[r2SCAN+rVV10] Ir(111), with a quarter layer of O in fcc hollows (2×2), Cl atom (in Cl2Ga; bonded to Ga) of reacted GaCl3 (split into Cl2Ga (on Ir) and Cl (on Ir)), coverage 0.98 per nm² (remark: other products may be lower): chlorine–gallium bond length = 2.10 Å, vertical distance above the highest heavy atom of the adsorbate-free surface = 2.8 Å
[ωB97M-V//ωB97X-D3(BJ)] gaseous TaO(OH)(OtBu)2, name: bis(tert-butoxo)(hydroxo)oxotantalum (remark: not checked against measurements): ionization energy without geometry relaxation = 10.03 eV, adiabatic ionization potential = 9.20 eV
[ωB97M-V//r2SCAN+rVV10] otherwise clean InP(111)A-2×2, reaction C2H5* + H* → C2H6(g) (recombinative desorption) at two bonded surface atoms (In-C2H5 and P-H), 1.80 nm² cell (remark: not checked against measurements): reaction energy with products at infinite separation = -0.24 eV, reaction energy ΔE before by-product desorption, products adsorbed = -0.52 eV, energy of desorption of the gaseous product = 0.28 eV
[PBEsol on rescaled r2SCAN geometries] TiN (#225), free-standing (100) slab, 1.06 nm thick,, slab of 5 atomic layers, ordered O adlayer (5.6 atoms/nm²) on the top surface, 300 K, transport along [011] (remark: not checked against measurements; partly reconstructed from the ideal cut): ballistic conductance per unit width at E − E_F = -0.2 eV = 12.1 G₀/nm, ballistic conductance per unit width at E − E_F = -0.1 eV = 12.4 G₀/nm, ballistic conductance per unit width at E − E_F = +0.1 eV = 14.2 G₀/nm, ballistic conductance per unit width at E − E_F = +0.2 eV = 15.7 G₀/nm
[PBEsol on rescaled r2SCAN geometries] Al3Ti (#139), freestanding nanowire (growth direction [001], diameter 0.43 nm), Al3Ti-type (D022), 8 atoms per axial period, composition Al6Ti2, 300 K, transport along the wire (remark: not checked against measurements; partly reconstructed from the ideal cut): ballistic conductance at E − E_F = -0.2 eV = 2.65 G₀, ballistic conductance at E − E_F = -0.1 eV = 2.36 G₀, ballistic conductance at E − E_F = +0.1 eV = 2.15 G₀, ballistic conductance at E − E_F = +0.2 eV = 2.18 G₀
[LAK on r2SCAN geometries] ZnO (P63mc) with Ce on 2.78% of the Zn sites (1.2×10²¹ cm⁻³), periodic array of neutral dopants, at the undoped r2SCAN lattice, site symmetry m, no spin-orbit coupling (remark: the same calculation in HSE06 missed its lab check; another form is close in energy, and other methods may prefer it): c-axis electron conductivity mass of the pristine host under equivalent rigid-band n-type doping = 0.458 m_e, m_opt,⊥c (undoped host, RBA, matched electron concentration) = 0.475 m_e
[DFT-PBEsol] single Ge atom adsorbed on Ru(10-10): nearest Ru neighbor distance at the minimum-energy binding site = 2.53 Å, adatom z coordinate at its ground-state site, with the clean surface's topmost atom at z = 0 = 1.45 Å, Bader charge at the lowest-energy site = 0.15 e, adatom local spin magnetic moment, magnitude, by Hirshfeld analysis at the energetically most favourable site = 0.00 Bohr magnetons
[B3LYP-D4/C-PCM] Ge-Ge bond oxidation of Ge(GeH3)2(OH)-GeH3 (germanium cluster model) by peracetic acid with HF in aqueous solution, extra explicit H2O: 3, etchant: 1 M and preassociated, oxidation: multistep (remark: this method missed its lab check; ωB97M-V's barriers for Ge and SiGe are far above those from measured etch rates): ΔG at 25 °C from the lower to the upper of the two points defining the ωB97M-V barrier = 73.6 kJ/mol